Computed values

Crystal; Symmetry; Method; Result
CaNi3Si2; C2/m; r2SCAN; "unscreened plasma energy of free electrons 3.62 eV; least unscreened plasma energy over polarisations 2.68 eV; lowest plasmon 16.73 eV; plasmonic quality −ε1/ε2 at 633 nm 0.60; sunlight absorbed by an opaque piece 37 %; daylight through a 10 nm film 36 %"
CaPdAuSn; F-43m; r2SCAN; "unscreened plasma energy of free electrons 6.02 eV; lowest plasmon 12.14 eV; plasmonic quality −ε1/ε2 at 633 nm 1.6; sunlight absorbed by an opaque piece 30 %; daylight through a 10 nm film 40 %; mean interband ε2 from 800 to 2500 nm 30"